Simulation summary

With LAK ΔSCF on r2SCAN geometries, we obtain for a Zn atom (neighbours O at 1.90, 1.94, 1.98 and 2.07 Å; nearest metal Zn at 2.92 Å) in a-InGaZnO (In:Ga:Zn = 1:1:2) (non-defective cell, melt-quench realization 2) (remark: not checked against measurements; a learned potential made the glass) a core-level Zn 2p binding-energy shift (relative to its element's mean in the defect-free film) of -0.54 eV. With LAK ΔSCF on r2SCAN geometries, we obtain for a Zn atom (neighbours O at 1.86, 1.93 and 1.95 Å; nearest metal Ga at 2.91 Å; 2.83 Å from the defect) at an O vacancy (charge +2; the missing O was bonded to 2 In and 1 Zn; nearest metals In at 2.3 Å, In at 2.6 Å, Zn at 2.8 Å, Ga at 2.9 Å and Ga at 3.4 Å) in amorphous In-Ga-Zn oxide (In:Ga:Zn = 3:2:1) (remark: not checked against measurements; a learned potential made the glass; without the cell's charged background, about 0.2 eV higher per unit of positive charge) a core-level Zn 2p binding-energy shift (relative to its element's mean in the defect-free film) of 0.23 eV. Calculations on a Zn atom (neighbours O at 1.90, 1.90, 1.97 and 2.16 Å; nearest metal Zn at 2.99 Å) in a-InGaZnO (In:Ga:Zn = 5:1:6) (non-defective cell, melt-quench realization 2) with HSE06 ΔSCF on r2SCAN geometries (remark: not checked against measurements; a learned potential made the glass) yield a core-level Zn 2p binding-energy shift (relative to its element's mean in the defect-free film) of -0.06 eV. Calculations on a Zn atom (neighbours O at 1.85, 1.91, 1.96 and 2.16 Å; nearest metal Zn at 2.75 Å; 2.4 Å from the defect) at an O vacancy (charge +2; the missing O was bonded to 1 In, 1 Ga and 1 Zn; nearest metals In at 2.1 Å, Ga at 2.3 Å, Zn at 2.4 Å, In at 3.0 Å and In at 3.4 Å) in am-InGaZnO4 with LAK ΔSCF on r2SCAN geometries (remark: not checked against measurements; a learned potential made the glass; without the cell's charged background, about 0.2 eV higher per unit of positive charge) yield a core-level Zn 2p binding-energy shift (relative to its element's mean in the defect-free film) of 0.08 eV. Calculations on a Zn atom (neighbours O at 1.92, 1.98 and 2.06 Å; H at 1.74 Å; nearest metal Zn at 2.74 Å; 1.74 Å from the defect) at interstitial H (charge -1; as H on metal; nearest metals Zn at 1.7 Å, In at 2.3 Å, In at 2.4 Å, In at 2.5 Å and In at 3.0 Å) in a-InGaZnO (In:Ga:Zn = 4:1:1) with r2SCAN ΔSCF (remark: not checked against measurements; a learned potential made the glass; usually not the lowest form at this charge; includes a lasting rearrangement of the glass; without the cell's charged background, about 0.2 eV higher per unit of positive charge) yield a core-level Zn 2p binding-energy shift (relative to its element's mean in the defect-free film) of 0.06 eV. Calculations on a Zn atom (neighbours O at 1.88, 1.89, 1.92 and 2.11 Å; nearest metal Ga at 2.95 Å; 2.75 Å from the defect) at an O vacancy (charge +2; the missing O was bonded to 1 Ga and 3 Zn; nearest metals Zn at 2.0 Å, Zn at 2.5 Å, Zn at 2.7 Å, Ga at 2.8 Å and Ga at 3.1 Å) in a-InGaZnO (In:Ga:Zn = 1:3:6) with r2SCAN ΔSCF (remark: not checked against measurements; a learned potential made the glass; includes a lasting rearrangement of the glass; without the cell's charged background, about 0.2 eV higher per unit of positive charge) yield a core-level Zn 2p binding-energy shift (relative to its element's mean in the defect-free film) of -0.58 eV. Calculations on a metal with a share of the trapped electrons at an O vacancy (charge 0) in a-InGaZnO (In:Ga:Zn = 2:1:1) with r2SCAN ΔSCF (remark: not checked against measurements; a learned potential made the glass; some sites may ionize in a larger cell) yield a core-level Zn 2p binding-energy shift (relative to its element's mean in the defect-free film, highest of 5 sites where that is Zn) of 0.50 eV and a scatter (1σ) of the core-level Zn 2p binding-energy shift (over 5 sites where that is Zn) of 0.27 eV. With HSE06 ΔSCF on r2SCAN geometries, we obtain for a Zn atom (neighbours O at 1.95, 1.99, 2.01 and 2.19 Å; nearest metal Zn at 2.77 Å; 2.56 Å from the defect) at an O vacancy (charge +2; the missing O was bonded to 2 In, 1 Ga and 1 Zn; nearest metals Ga at 2.0 Å, In at 2.1 Å, In at 2.5 Å, Zn at 2.6 Å and Zn at 3.2 Å) in a-InGaZnO (In:Ga:Zn = 4:2:3) (remark: not checked against measurements; a learned potential made the glass; without the cell's charged background, about 0.2 eV higher per unit of positive charge) a core-level Zn 2p binding-energy shift (relative to its element's mean in the defect-free film) of 1.00 eV. With HSE06 ΔSCF on r2SCAN geometries, we obtain for a Zn atom (neighbours O at 1.95, 2.00 and 2.05 Å; H at 1.69 Å; nearest metal Zn at 2.93 Å; 1.69 Å from the defect) at interstitial H (charge -1; as H on metal; nearest metals Zn at 1.7 Å, In at 1.9 Å, Zn at 2.6 Å, Zn at 2.8 Å and Zn at 3.2 Å) in In-Zn-O in the amorphous phase (In:Zn at. ratio 1:3) (remark: not checked against measurements; a learned potential made the glass; usually not the lowest form at this charge; without the cell's charged background, about 0.2 eV higher per unit of positive charge) a core-level Zn 2p binding-energy shift (relative to its element's mean in the defect-free film) of -0.08 eV. With r2SCAN ΔSCF, we obtain for a Zn atom (neighbours O at 1.87, 1.94, 1.94 and 2.08 Å; nearest metal Zn at 2.68 Å) in In-Zn-O in the amorphous phase (In:Zn at. ratio 1:5) (non-defective cell, melt-quench realization 1) (remark: not checked against measurements; a learned potential made the glass) a core-level Zn 2p binding-energy shift (relative to its element's mean in the defect-free film) of -0.19 eV. With HSE06 ΔSCF, we obtain for a Zn atom (bonded to 4 O at 1.96 to 2.00 Å and 1 Ag at 2.59 Å; bonded to the added Ag; 2.7 Å into the amorphous In3GaZn2O8 from the interface) at interstitial Ag (charge +1; 0.5 Å into the amorphous In3GaZn2O8 from the interface) in a stack of a-HfO2 on a-In3GaZn2O8 (remark: atoms' shifts narrowly missed their lab check; one small model of the interface; includes a wider rearrangement of the stack; atoms move off their sites) a core-level Zn 2p binding-energy shift (relative to the mean line inside the amorphous In3GaZn2O8 without the defect) of 0.41 eV. With LAK ΔSCF on r2SCAN geometries, we obtain for a Zn atom (with a share of the trapped electrons; neighbours O at 2.03, 2.10 and 2.18 Å; nearest metal Ga at 2.50 Å; 4.5 Å from the defect) at interstitial H (charge -1; as a hydroxyl; nearest metals Zn at 2.5 Å, In at 2.7 Å, In at 2.8 Å, Ga at 2.9 Å and Zn at 2.9 Å) in a-InGaZnO (In:Ga:Zn = 2:2:1) (remark: not checked against measurements; a learned potential made the glass; it may ionize in a larger cell; metals trap two of the electrons, and in HSE06 such forms are almost never as stable as charge +1; includes a lasting rearrangement of the glass; without the cell's charged background, about 0.2 eV higher per unit of positive charge) a core-level Zn 2p binding-energy shift (relative to its element's mean in the defect-free film) of -0.27 eV. With HSE06 ΔSCF on r2SCAN geometries, we obtain for a Zn atom (neighbours O at 1.92, 1.99 and 2.02 Å; H at 1.64 Å; nearest metal Zn at 2.90 Å; 1.64 Å from the defect) at interstitial H (charge -1; as H on metal; nearest metals Zn at 1.6 Å, Zn at 1.7 Å, Zn at 2.9 Å, Ga at 3.0 Å and Zn at 3.2 Å) in Ga-Zn-O in the amorphous phase (Ga:Zn at. ratio 1:2) (remark: not checked against measurements; a learned potential made the glass; usually not the lowest form at this charge; without the cell's charged background, about 0.2 eV higher per unit of positive charge) a core-level Zn 2p binding-energy shift (relative to its element's mean in the defect-free film) of 0.29 eV. Calculations on a Zn atom (bonded to 4 O at 1.96 to 2.04 Å; 1.9 Å from the defect's centre; 1.2 Å into the amorphous HfO2 from the interface) at an O vacancy with added 2 F (charge +2; 0.9 Å into the amorphous HfO2 from the interface) in a stack of a-HfO2 on a-InGaZnO4 with HSE06 ΔSCF (remark: atoms' shifts narrowly missed their lab check; one small model of the interface; includes a wider rearrangement of the stack; atoms move off their sites; the band offset between the layers probably has the wrong sign) yield a core-level Zn 2p binding-energy shift (relative to the mean line inside the amorphous InGaZnO4 without the defect) of 0.18 eV. Calculations on a Zn atom (with a share of the trapped electrons; neighbours O at 1.98, 2.06 and 2.10 Å; nearest metal Zn at 2.62 Å; 4.12 Å from the defect) at interstitial H (charge -1; as a hydroxyl; nearest metals Zn at 2.0 Å, In at 2.4 Å, In at 2.7 Å, In at 2.7 Å and In at 3.0 Å) in In-Zn-O in the amorphous phase (In:Zn at. ratio 1:1) with HSE06 ΔSCF on r2SCAN geometries (remark: not checked against measurements; a learned potential made the glass; metals trap two of the electrons, and in HSE06 such forms are almost never as stable as charge +1; without the cell's charged background, about 0.2 eV higher per unit of positive charge) yield a core-level Zn 2p binding-energy shift (relative to its element's mean in the defect-free film) of 0.12 eV. Calculations on a Zn atom (neighbours O at 1.96, 2.00 and 2.00 Å; H at 1.64 Å; nearest metal Zn at 2.89 Å; 1.64 Å from the defect) at an O vacancy holding two H (charge 0; as two H on metals; the missing O was bonded to 1 Ga and 3 Zn; nearest metals Zn at 1.7 Å, Zn at 1.9 Å, Zn at 1.9 Å, Ga at 2.4 Å and In at 3.5 Å) in a-InGaZnO (In:Ga:Zn = 1:2:1) with r2SCAN ΔSCF (remark: not checked against measurements; a learned potential made the glass; includes a lasting rearrangement of the glass) yield a core-level Zn 2p binding-energy shift (relative to its element's mean in the defect-free film) of 0.49 eV. Calculations on the nearest metal to an H on metal at interstitial H (charge -1) in a-InGaZnO (In:Ga:Zn = 3:1:1) with r2SCAN ΔSCF (remark: not checked against measurements; a learned potential made the glass; without the cell's charged background, about 0.2 eV higher per unit of positive charge; some sites include a lasting rearrangement of the glass; most sites probably have a lower form) yield a core-level Zn 2p binding-energy shift (relative to its element's mean in the defect-free film, mean over 4 sites where that is Zn) of 0.10 eV, a core-level Zn 2p binding-energy shift (relative to its element's mean in the defect-free film, lowest of 4 sites where that is Zn) of -0.18 eV and a core-level Zn 2p binding-energy shift (relative to its element's mean in the defect-free film, highest of 4 sites where that is Zn) of 0.37 eV. With HSE06 ΔSCF on r2SCAN geometries, we obtain for a Zn atom (neighbours O at 1.88 and 1.96 Å; H at 1.59 Å; nearest metal Zn at 2.66 Å; 1.59 Å from the defect) at an O vacancy holding two H (charge +2; as one H on metal and a hydroxyl; the missing O was bonded to 1 In and 2 Zn; nearest metals Zn at 1.9 Å, In at 2.2 Å, Zn at 2.4 Å, In at 3.1 Å and Zn at 3.6 Å) in amorphous In-Ga-Zn oxide (In:Ga:Zn = 2:1:3) (remark: not checked against measurements; a learned potential made the glass; without the cell's charged background, about 0.2 eV higher per unit of positive charge) a core-level Zn 2p binding-energy shift (relative to its element's mean in the defect-free film) of 1.25 eV. Calculations on a Zn atom (bonded to 4 O at 1.93 to 2.03 Å; 2.4 Å from the defect's centre; 1.9 Å into the amorphous In3GaZn2O8 from the interface) at an O vacancy with added 2 H (charge +4; 2.0 Å into the amorphous In3GaZn2O8 from the interface) in a stack of a-Al2O3 on a-In3GaZn2O8 with r2SCAN ΔSCF on HSE06 geometries (remark: atoms' shifts narrowly missed their lab check; one small model of the interface; includes a wider rearrangement of the stack; the passivant doesn't stay bonded at the defect) yield a core-level Zn 2p binding-energy shift (relative to the same atom without the defect) of 1.12 eV. Calculations on a Zn atom (neighbours O at 1.89, 1.90 and 1.90 Å; nearest metal Zn at 3.01 Å; 2.31 Å from the defect) at an O vacancy (charge +2; the missing O was bonded to 1 In and 3 Zn; nearest metals Zn at 2.0 Å, Zn at 2.3 Å, In at 2.4 Å, Zn at 2.6 Å and Zn at 3.3 Å) in a-InGaZnO (In:Ga:Zn = 1:1:4) with r2SCAN ΔSCF (remark: not checked against measurements; a learned potential made the glass; without the cell's charged background, about 0.2 eV higher per unit of positive charge) yield a core-level Zn 2p binding-energy shift (relative to its element's mean in the defect-free film) of 0.88 eV. Calculations on a Zn atom (neighbours O at 1.89, 1.90 and 1.90 Å; nearest metal Zn at 3.06 Å; 2.28 Å from the defect) at an O vacancy (charge +2; the missing O was bonded to 2 In and 2 Zn; nearest metals Zn at 2.3 Å, In at 2.6 Å, Zn at 2.8 Å, In at 2.8 Å and Ga at 3.1 Å) in a-InGaZnO (In:Ga:Zn = 5:1:3) with LAK ΔSCF on r2SCAN geometries (remark: not checked against measurements; a learned potential made the glass; includes a lasting rearrangement of the glass; without the cell's charged background, about 0.2 eV higher per unit of positive charge) yield a core-level Zn 2p binding-energy shift (relative to its element's mean in the defect-free film) of 1.22 eV. With PBEsol ΔSCF on r2SCAN geometries, we obtain for an oxygen vacancy complexed with a nitrogen dopant on an oxygen site in zinc oxide (ZnO) (charge -1, atom: Zn with 1 N at 1.91 Å and 2 O at 2.02 Å, 1.8 Å from the defect) (remark: such values missed their lab check, which had only other elements) a core-level Zn 2p binding-energy shift (relative to the perfect crystal) of -0.42 eV. Calculations on a Zn atom (neighbours O at 1.95, 2.03, 2.04 and 2.49 Å; H at 1.69 Å; nearest metal In at 2.89 Å; 1.69 Å from the defect) at interstitial H (charge -1; as H on metal; nearest metals Zn at 1.7 Å, Zn at 1.8 Å, In at 2.1 Å, Zn at 3.1 Å and Zn at 3.7 Å) in amorphous In-Zn oxide (In:Zn = 1:2) with HSE06 ΔSCF on r2SCAN geometries (remark: not checked against measurements; a learned potential made the glass; usually not the lowest form at this charge; without the cell's charged background, about 0.2 eV higher per unit of positive charge) yield a core-level Zn 2p binding-energy shift (relative to its element's mean in the defect-free film) of 0.09 eV. With HSE06 ΔSCF on r2SCAN geometries, we obtain for a Zn atom (neighbours O at 1.87, 1.91 and 1.97 Å; nearest metal Ga at 2.88 Å; 2.3 Å from the defect) at an O vacancy (charge +2; the missing O was bonded to 1 Ga and 3 Zn; nearest metals Zn at 2.1 Å, Zn at 2.2 Å, Zn at 2.3 Å, Ga at 2.4 Å and Zn at 3.5 Å) in Ga-Zn-O in the amorphous phase (Ga:Zn at. ratio 1:5) (remark: not checked against measurements; a learned potential made the glass; includes a lasting rearrangement of the glass; without the cell's charged background, about 0.2 eV higher per unit of positive charge) a core-level Zn 2p binding-energy shift (relative to its element's mean in the defect-free film) of 1.20 eV.